Simulation summary

compound	symmetry	system	theory	average DOS within approximately ±0.4 eV of the Fermi level [states/eV per atom]
Sn3Si4	Cm	-	r2SCAN meta-GGA	0.131
TiSnTe4	P3m1, No. 156	In_Sn defect, site fraction 1/4	rev-vdW-DF2	0.587
Li3Ag	P63/mmc	Cu substituting for Li, 1 in 18	DFT (PBE)	0.336
WGeSi	Amm2, No. 38	V_Ge^{0} defect (next to 2 Ge, 3 Si and 5 W), simulation box of 24 atoms	r2SCAN+SOC	0.330
TaWTi6C8	P2/m, No. 10	-	DFT-LDA	0.268
IrPd2Ni5Si8	Pm, No. 6	-	r2SCAN meta-GGA	0.285
rock-salt NbC	-	-	DFT (PBE)	0.364
cubic Ti2C	-	-	DFT (PBE)	0.525
In5AlN2Sb4	Pm	Ge substituting for In (site 3 of 5), 20% Ge	r2SCAN meta-GGA	0.240
Pd2Si	P31m, No. 157	H_i^{0} defect, simulation box of 27 atoms	DFT (PBE)	0.152
bcc W	-	-	DFT (PBE)	0.467
WMoN2	P3m1	neutral W vacancy, under +1% of biaxial strain in the (0001) plane, 36-atom cell	optB88-vdW	0.486